First-principles data

Calculations on MgMoN₂ (11-20) (No. 194) (thickness t = 5.8 Å) with LDA (remark: doubtful: it includes the strain energy of another functional's geometry) yield a surface energy σ of 3.59 J/m^2. With HSE06, we obtain for the (100) surface of FrCdP (P4/nmm) (6.7 Å film) a surface energy σ of 0.37 J/m^2. With HSE06, we obtain for Cu₂HgGeSTe₃ (No. 8) (remark: doubtful) a computed band gap Eg of 0.40 eV. With r2SCAN+rVV10, we obtain for the point defect Cl_F in a sheet of AcFBrI (substitution level 1/9) a VBM depth below vacuum of 7.15 eV. With PBEsol, we obtain for the point defect V_Pd⁰ (site 5 of 5) in MgMnPd₁₄ (No. 123) (supercell of 32 atoms) (remark: doubtful) a total magnetic moment per cell of 10.41 Bohr magnetons. Calculations on LaIr₂SnSb (No. 67) with TM yield a DOS near EF (about ±0.4 eV) of 0.625 states/eV per atom. Calculations on the point defect Si_In (site 1 of 2) in CuZn₃InS₅ (No. 1) (substitution level 1/4) with PBEsol (remark: doubtful: the moment doesn't fit the electron count, so bands are partly filled on this k-mesh) yield a computed largest eigenvalue gap in the neighborhood of the Fermi level of 0.882 eV and a computed HOMO-LUMO gap of 0.000 eV. Calculations on BaCaPb (001) (No. 129) (thickness t = 8.4 Å) with r2SCAN yield an electron affinity χ of 1.63 eV.